{"formula": "Y2Fe2Rh2IrB4", "sg": "Fmmm, no. 69", "xc": "DFT (r2SCAN)", "modulus of the Fe atomic spin moment with SO coupling [μ_B]": 0.32}
{"formula": "La2Pd2Ge3", "sg": "Cmcm, no. 63", "xc": "DFT (r2SCAN)", "interband part of Im ε(ω) at a photon energy of 3 eV": 14, "interband part of Im ε(ω) at a photon energy of 5 eV": 9.7}